DFT results

Calculations on CoAcC2 (No. 38) with r2SCAN meta-GGA (remark: the magnetic order is undecided) yield a magnetic moment of 0.00 Bohr magnetons per atom. With a learned potential, on slabs that it relaxed and DFT didn't, we obtain for TiSr2LiN3 (No. 129) an average surface energy of the equilibrium crystal shape from slabs relaxed with a machine-learned potential rather than DFT of 0.99 J m⁻², a fractional contribution of the dominant facet family to the Wulff surface area, using MLFF-relaxed rather than DFT-relaxed slabs of 38 %, a flatness of the Wulff polyhedron based on surface slabs relaxed only with a machine-learned force field of 1.68, a Wulff shape elongation (MLIP-relaxed slabs, no DFT relaxation) of 1 and a Wulff particle sphericity Ψ (surface slabs relaxed by a machine-learning force field, not DFT) of 0.89. Calculations on Ni4CaSr2 (No. 166) with r2SCAN+rVV10 yield a density ρ of 4.60 g/cm³, an energy relative to competing phases of 64 meV per atom, a cohesive energy of 3.68 eV/atom and a total density of states (TDOS) at E_F of 0.54 per eV per atom. With r2SCANh, we obtain for Mg2TiO3 (P-6m2) a formation enthalpy of -2.85 eV/atom. With r2SCAN+rVV10, we obtain for a (100) slab of InCuTe2 (No. 92) a specific surface energy of 0.34 J m⁻². Calculations on LiTlBa2Mg4W2O24P4 (No. 5) with r2SCAN meta-GGA yield a formation enthalpy of -2.63 eV/atom. With r2SCAN meta-GGA, we obtain for SnPtTh (No. 216) a mean atomic volume of 26.2 Å³ per atom. Calculations on CrSn2O4(PO4)2 (Pbcn) with HSE06 hybrid DFT yield a calculated min. direct gap of 3.56 eV and a calculated band gap in the presence of spin-orbit coupling of 3.56 eV. With r2SCAN+rVV10, we obtain for a (100) slab of Bi2Pd2Ba (No. 11) a specific surface energy of 0.79 J m⁻². Calculations on BaLaH2OI (P4/nmm) with r2SCAN+rVV10 yield a magnetic moment of 0.00 Bohr magnetons per atom. Calculations on PdInTe4 (C2/c) (orbitals: In Pd Te) with r2SCAN+rVV10 yield an IP of the freestanding monolayer of 5.29 eV, a vacuum level difference across the freestanding monolayer of 0.00 eV, a calculated bandgap difference ΔE_g (isolated layer minus bulk crystal) of 0.00 eV, an areal magnetization of an isolated monolayer of 0 μB per nm² and an exfoliation energy of 34.7 meV/Å². With r2SCAN meta-GGA, we obtain for NbGeAs (No. 129) a density ρ of 7.82 g/cm³, an energy relative to competing phases of 22 meV per atom, a cohesive energy of 4.90 eV/atom and a total density of states (TDOS) at E_F of 0.31 per eV per atom. Calculations on Al2GeSiS6 (Cc) with r2SCAN+rVV10 yield a B_0 of 24 GPa. Calculations on Ca9CdO10 (C2/m) with r2SCAN meta-GGA yield a mean atomic volume of 13.7 Å³ per atom. With r2SCAN meta-GGA, we obtain for Cs2Mg2CoSb3O12 (P-1) a modulus of rigidity (G) of 36 GPa and an E of 94 GPa. With r2SCAN meta-GGA, we obtain for a neutral O monovacancy (V_O) in ZrSm2PbO7 (No. 40) (remark: 4f moments left out) a total magnetic moment change ΔM upon vacancy formation of 0.00 μ_B. Calculations on LiTaO3 (Pnma) with a search for hops corrected in HSE06 (with a learned potential, which alone relaxed some or all structures) (remark: here with no correction for the supercell's size) yield a HSE06 hybrid-functional diffusion barrier of oxygen vacancies along the easiest route of 0.26 eV. With r2SCAN+rVV10, we obtain for In5Se (No. 12) a magnetic moment of 0.00 Bohr magnetons per atom. With r2SCAN meta-GGA, we obtain for the (010) surface of CdSnO2(OH)2 (Cm) a specific surface energy of 1.31 J m⁻². With r2SCAN meta-GGA, we obtain for Hf2GeTe2 (R-3m) a formation enthalpy of -0.87 eV/atom. With DFT (PBEsol), we obtain for Zn3As2O6 (Pbam) a density ρ of 4.25 g/cm³ and an energy relative to competing phases of -21 meV per atom. Experimentally, it has a density of 4.27 g/cm³ (reinerite, specific gravity). With r2SCAN meta-GGA, we obtain for the (01-12) surface of Y8C3OSe4 (R-3m) a specific surface energy of 0.81 J m⁻². Calculations on Ru4Ca2BaSi4 (No. 107) with r2SCAN meta-GGA yield an area-weighted mean surface energy from the Wulff construction of 0.57 J m⁻², a proportion of the equilibrium particle surface occupied by the dominant facet type of 76 %, a flatness of the minimum-surface-energy crystal shape of 6.09, an elongation of the equilibrium crystal shape of 1, a sphericity of the equilibrium crystal shape of 0.57 and a formation energy at a particle size of 5 nm of -0.554 eV/atom. Calculations on Be7Cu16SrGe8Te32 (No. 81) with HSEsol yield a density ρ of 5.86 g/cm³ and an energy relative to competing phases of 35 meV per atom.